DFT results

r2SCAN+rVV10 predicts that tetrakis(ethylmethylamido)hafnium adsorbed on clean (111) facet of Pt (1.07 nm² surface unit cell) (remark: crowded by its periodic images; its electronic state is in doubt) has a shortest distance from the molecule's Hf to the surface's Pt of 2.81 Å, a shortest distance from the molecule's N to the surface's Pt of 2.09 Å, an elongation of the molecule's most stretched Hf-N bond on adsorption of 18 % and a net Bader charge of the adsorbed molecule of 0.65 e.